DFT results

According to LDA, an atomically thin sheet of triclinic Re₃Se₄Cl (P1̄) (1 layer) has an EA of 5.30 eV.

According to GGA-PBEsol, the neutral V_Pb defect (next to 4 S and 2 Te) in tetragonal Pb₃STe₂ (I4/mmm) (30-atom cell, from the pure elements) has a formation enthalpy of 1.40 eV.

At the GGA-PBEsol level, the Ga_Sn defect (site 1 of 2) in orthorhombic HfSn₂SiO₈ (Cmm2) (1 in 8) shows a ΔE_sub of 1.18 eV.

According to HSE, an atomically thin sheet of 3R graphite (carbon) (2 layers) has a calculated bandgap of 0.00 eV. Experiment gives C (graphene, P6/mmm) a band gap of 0.0 eV (monolayer).

At the PET-OMAD-S (machine-learned potential) level, monoclinic Pt₂AuAg(010) (C2/m) (4.2 Å film) shows a surface formation energy of 1.82 J/m^2.

According to optB88-vdW, TiMoSi2 (P21/m) has a mean atomic volume of 14.8 Å³/atom.

According to GGA-PBE, trigonal ordered In₀.₅Ga₀.₅As (P3m1) has a lattice parameter along the a axis of 4.213 angstrom and a cell parameter along the c axis of 6.954 angstrom.

According to r²SCAN, monoclinic Nb₂AlN₃(100) (C2/m) (14.0 Å film) has a WF of 3.56 eV.

According to GGA-PBEsol, a (112̄0) slab of trigonal CdGeN₂ (cadmium germanium nitride) (P3m1) (6.6 Å film) has a surface formation energy of 0.72 J/m^2.

According to r²SCAN, the In_Mo defect (site 3 of 4) in trigonal ordered MoS₁.₇₅Se₀.₂₅ (P3m1) (1 in 16) (remark: doubtful: it includes the strain energy of another functional's geometry) has a ΔE_sub of 5.49 eV.

At the LDA level, the (010) surface of CaAg (Cmcm) (5.7 Å film) shows a WF of 1.81 eV.

At the GGA-PBE level, a neutral Al vacancy (site 2 of 3) in TiTaAgAl3 (Amm2) (36-atom cell) shows an avg. 1NN radial relaxation around the defect (+ outward, − inward) of -0.021 angstrom and a largest displacement of a host atom of 0.091 angstrom.

At the MACE-MPA-0 (machine-learned potential) level, tetragonal CaCO(100) (I4mm) (3.6 Å film) shows a surface formation energy of 0.73 J/m^2.

According to GGA-PBE, the neutral Oᵢ defect in trigonal ordered In₀.₂₅Al₀.₇₅N (P3m1) (32-atom cell, from the pure elements) has a formation enthalpy of 0.93 eV.

According to RPBE, wurtzite indium arsenide(101̄0) (P6₃mc) (7.6 Å film) (remark: doubtful: it includes the strain energy of another functional's geometry) has a surface formation energy of 0.33 J/m^2. Experimentally, InAs (F-43m) has a surface energy of 0.43 J/m² (single crystal, (110) face, indentation).

According to MACE-MPA-0 (machine-learned potential), Pb2ZrTiO6 (Amm2) has a mean atomic volume of 14.9 Å³/atom.

According to GGA-PBEsol, the P_S defect in tetragonal ordered ZnSe₀.₅S₀.₅ (P4̄m2) (1 in 8) (remark: doubtful: it includes the strain energy of another functional's geometry) has a ΔE_sub of 2.15 eV.

According to optB88-vdW, the Nb_Hf defect (site 1 of 2) in Ni3Ti-type HfPt₃ (1 in 8) has a DOS near EF (about ±0.4 eV) of 0.280 states/eV per atom.

According to LDA, a neutral S vacancy (site 2 of 3) in Mo2S3Se (P3m1) (24-atom cell) has a calculated energy gap between occupied and unoccupied states of 0.071 eV.

According to r²SCAN, rhombohedral HgCdSTe(112̄0) (R3m) (6.7 Å film) has a calculated minimum direct energy gap of 1.533 eV.

At the HSE level, an atomically thin sheet of rhombohedral WSTe (R3m) (2 layers) (remark: doubtful) shows an EA of 5.49 eV.

At the SevenNet-l3i5+D3(BJ) (machine-learned potential) level, monoclinic ordered Sb₂Se₁.₅Te₁.₅ (C2/m) shows a mean atomic volume of 28.7 Å³/atom.

According to PBE+D3(BJ), an atomically thin sheet of trigonal ReSSe (P3̄m1) (2 layers) has a WF of 4.18 eV.

At the LAK level, a slab cut parallel to the (100) plane of ZrO₂ (zirconium dioxide) (about 9 Å thick, with Hf for the outermost Zr) shows an EA of 1.93 eV.

At the PET-OMAD-S (machine-learned potential) level, a neutral In vacancy in LaPt4In (I-4m2) (under +1% of biaxial strain in the (001) plane, 24-atom cell, from the pure elements) shows a formation enthalpy of 0.94 eV.

According to r²SCAN+rVV10+SOC, rhombohedral K₄PtPd(112̄0) (R3̄m) (10.7 Å film) (remark: doubtful: it includes the strain energy of another functional's geometry) has a surface formation energy of 0.32 J/m^2.

At the HSE06@PBE level, a sheet of ZrPt3SeS7 (remark: doubtful) shows an IP of 6.72 eV.

At the GGA-PBE level, In3Ga3P5As (P3m1) shows a lattice parameter along the a axis of 4.077 angstrom and a cell parameter along the c axis of 20.08 angstrom.

At the AM05 level, the neutral Si_Ni defect in rhombohedral CoNiSi₄ (R3̄m) (24-atom cell) shows a DOS near EF (about ±0.4 eV) of 0.265 states/eV per atom.

According to LDA, a sheet of BiSbS3 (R3m) (3 layers) has an energy of cleavage of 0.32 J/m^2.

At the PET-MAD-S 1.6+D3(BJ) (machine-learned potential) level, an atomically thin sheet of monoclinic indium monoselenide (C2/m) (4 layers) shows an energy of cleavage of 0.45 J/m^2.

At the SevenNet-0+D3(BJ) (machine-learned potential) level, the neutral V_O defect (next to 1 P) in high-temperature tetragonal niobium oxyphosphate (28-atom cell, from the pure elements) shows a formation enthalpy of 4.97 eV.